Calculations on ScHf₅N₅ [C2/m] with r²SCAN yield a ħω_p (r²SCAN) of 4.12 eV, a r2SCAN resistivity of a square wire of width 8 nm at 300 K of 48.7 μΩ-cm, a phonon-limited resistivity at 77 K from the Ziman formula (r2SCAN) of 4.10 μΩ-cm, a Drude relaxation time at 300 K (r2SCAN) of 8.3 fs, a temperature coefficient of the phonon-limited resistivity at 300 K in r2SCAN of 0.426 % per K and a maximum-to-minimum directional resistivity ratio of 1.33.
Calculations on Sc₂NiSi [Amm2] with r2SCAN+rVV10 yield a volume per atom of 17.3 Å³ per atom.
Calculations on wurtzite-derived Zn₂PN₃ with a fit to the RPA's screening (on r2SCAN's bands) yield a range-separation parameter μ of 1.47 Å⁻¹.
Calculations on BaSiN₂ [Cmce] with r²SCAN yield a r2SCAN phonon thermal conductivity in the a direction at 300 K from Boltzmann transport theory of 9.96 W m⁻¹ K⁻¹, a lattice thermal conductivity along the b axis at 300 K (BTE, r2SCAN) of 3.85 W m⁻¹ K⁻¹, a lattice contribution to the c-axis thermal conductivity at 300 K from Boltzmann transport theory at the r2SCAN level of 9.10 W m⁻¹ K⁻¹, a cutoff MFP giving half of the total lattice thermal conductivity at 300 K by the BTE with the r2SCAN meta-GGA of 29.7 nm, an isotropic average of the lattice thermal conductivity tensor at 300 K without isotopic disorder (phonon Boltzmann equation, r2SCAN meta-GGA) of 7.69 W m⁻¹ K⁻¹ and a four-phonon scattering fraction for heat-carrying modes at 300 K from the Boltzmann transport equation with r2SCAN of 5.4 %.
With r2SCAN+rVV10, we obtain for Pb₃Bi₂Po₂S₄ [R3̄m] a density of 8.18 g/cm^3, an energy above the convex hull of competing phases of 2 meV per atom and a cohesion energy of 3.36 eV per atom.
With r2SCAN+rVV10, we obtain for ordered Hf₀.₅Zr₀.₅O₂ [P2₁/c] a bulk modulus B0 of 224 GPa.
With r2SCAN, with independent particles, we obtain for Sc₃Sb₂Se [Immm] an Im(ñ) of the film at 365 nm of 2.08 and a film refractive index at 365 nm of 2.65.
With r²SCAN, we obtain for ordered Hf₀.₇₅Ti₀.₂₅N [R3̄m] a shear modulus of elasticity of 175 GPa and an E of 433 GPa.
Calculations on MgZn₂O₃ [Imm2] with r²SCAN yield a highest piezoelectric coupling k² for thickness-longitudinal vibration of 5.3 %, a highest longitudinal piezoelectric charge constant of 6.5 pC/N, a largest e33 over all crystal orientations of 0.94 C m⁻², a maximum e31,f of 0.83 C m⁻², a piezoelectric voltage coefficient g33 along the direction of its maximum of 85.7 mV m/N and a highest thin-film figure of merit for energy harvesting (e31,f²/ε) of 9.8 GPa.
Calculations on Zn2OS [I-42d] with HSE yield a net spin moment of 0.00 μ_B/atom.
Calculations on Bi2FeGaO6 [R3] with r2SCAN+U (remark: without LO-TO splitting) yield a highest phonon wavenumber at q = 0 (without LO–TO splitting) of 675 cm⁻¹.
With r²SCAN, we obtain for ordered Mg₀.₅Zn₀.₅O [I4̄2d] a highest principal lattice thermal conductivity (LTC) at 300 K from an r2SCAN phonon BTE calculation of 30.66 W m⁻¹ K⁻¹.
With r²SCAN, we obtain for Sc₂ZrCd [P4/mmm] a photon-energy span of the hyperbolic band of 0.00 eV, a chroma C* of 3, a perceptual lightness L* of 77, an a* (CIE 1976 L*a*b*) of 1, a b* value of 3 and a minimum principal-axis plasma energy ħω_p,min of 2.12 eV.
Calculations on Nb₂NiSi₂ (001) [C2/m] (non-spin-polarized) with r²SCAN yield a work function of 4.82 eV.
Calculations on perovskite YVO₃ [Pnma] with harmonic phonons in HSE06 (with PBEsol+U's Born charges) yield an rms vibrational amplitude of vanadium along a single axis at 298 K with the HSE06 hybrid functional of 0.056 Å and a mean vibration frequency ⟨ω⟩ of vanadium atoms at the HSE06 level of 314 cm⁻¹.
With r²SCAN, we obtain for Ni₃Sn₄ (112) [C2/m] (non-spin-polarized) a surface energy σ of 1.07 J m⁻².
Calculations on PtInGe (101) [P4/nmm] with r²SCAN yield a surface energy σ of 0.81 J m⁻².
With Boltzmann equation in r2SCAN, we obtain for LiN [Immm] a relative coherence contribution to the lattice thermal conductivity at 300 K (BTE, r2SCAN) of 4.00 % and a r2SCAN Boltzmann-equation mean phonon linewidth relative to frequency at 300 K of 2.30 %.
With r²SCAN, we obtain for ThSn₂O₆ [C2/m] a net spin moment of 0.00 μ_B/atom.
Calculations on Hg₁₂Ga [Im3̄] with r²SCAN yield an E_f of 0.03 eV per atom.
With r²SCAN, we obtain for the (310) surface of Hf4NbN5 [I4/m] a surface energy σ of 1.61 J m⁻².
With r²SCAN, we obtain for Fe₃Pd₄ [C2/m] a volume per atom of 13.9 Å³ per atom.
Calculations on SrSi₆N₈ [Imm2] with r²SCAN (remark: without LO-TO splitting) yield a highest phonon wavenumber at q = 0 (without LO–TO splitting) of 1118 cm⁻¹.
With r²SCAN, we obtain for Ba₆AgO₂ (111) [C2/m] a surface energy σ of 0.30 J m⁻².